Computed values

| Formula | Symmetry | Theory | Shear modulus G [GPa] | Young modulus [GPa] | Transverse contraction ratio | Calculated density [g cm⁻³] | Bulk modulus B [GPa] | A^U |
|---|---|---|---|---|---|---|---|---|
| BaSr12Ag6 | Im-3 | r²SCAN | 7.5 | 19.6 | 0.30 | 3.82 | 16.0 | 0.44 |
| TaMn3Ni12 | P4/mmm | r²SCAN | 99.6 | 255 | 0.28 | 9.55 | 196 | 0.81 |